First-principles data

[r²SCAN with semicore states] underdense amorphous InGaZnO₄ of density 5.24 g/cm³, Zn atom (bonded to 5 O at 1.97 to 2.16 Å), defect-free, quenched sample 2 (remark: such values missed their lab check; a learned potential made the glass; the sign means little, as η is near 1): ⁶⁷Zn quadrupolar coupling constant C_Q = 19.7 MHz
[LAK on r²SCAN geometries] amorphous InGaZnO_x (In/Ga/Zn molar ratio 2/1/1), Zn atom (bonded to 4 O at 1.89 to 2.20 Å), defect-free, quenched sample 4 (remark: such values missed their lab check; a learned potential made the glass): ⁶⁷Zn quadrupolar coupling constant C_Q = 28.6 MHz
[LAK on r²SCAN geometries] amorphous InGaZnO_x (In/Ga/Zn molar ratio 2/2/1), Zn atom (bonded to 4 O at 1.91 to 2.02 Å), defect-free, quenched sample 3 (remark: such values missed their lab check; a learned potential made the glass): ⁶⁷Zn quadrupolar coupling constant C_Q = 22.2 MHz
[HSE06 on r²SCAN geometries] amorphous In-Zn mixed oxide with a molar In-to-Zn ratio of 1:5, Zn atom (bonded to 4 O; 2.57 Å from the defect) at interstitial H (charge -1; as a hydroxyl; nearest metals In at 2.3 Å, Zn at 2.4 Å, Zn at 2.5 Å, Zn at 2.5 Å and Zn at 2.6 Å) (remark: such values missed their lab check; a learned potential made the glass; metals trap two of the electrons, and in HSE06 such forms are almost never as stable as charge +1): ⁶⁷Zn quadrupolar coupling constant C_Q = -21.5 MHz